DFT results

SiH2Cl2 on an otherwise clean Ru(10-10) surface, intact molecule, surface coverage 1.09 nm^-2 by r2SCAN+rVV10 (remark: this method missed its lab check; at best metastable, as a reacted form is lower in r2SCAN+rVV10) -> electronic adsorption energy ΔE_ads, exothermic negative -1.11 eV